crystal; space group; case; theory; result
skutterudite cobalt triphosphide; -; CB electrons; HSE06 with spin–orbit coupling; maximum PF/τ at 300 K with a Seebeck coefficient of at least 100 μV/K in magnitude 8.9 ×10¹⁰ W/(m K² s)
LaNiSi2; Cmcm, orthorhombic; -; r2SCAN meta-GGA; "dω/dP of the highest-frequency phonon 6.3 cm-1/GPa; Grüneisen parameter of the highest-frequency mode 1.99; minimum mode Grüneisen parameter γ_min (ω ≥ 50 cm-1) 1.1; volumetric elastic modulus 114 GPa"